First-principles data

crystal & symmetry & case & method & density of states within about 0.2 eV of the Fermi level [states/eV per atom] \\
\hline
TiIrSi2 & - & (100) film, about 8 Å thick (on the ordered crystal's own axes), with Pt for the outermost Ir & GGA-PBE & 0.578 \\
HfPtSi2 & Pmn21 & (010) surface, 11.5 Å film & revPBE & 0.562 \\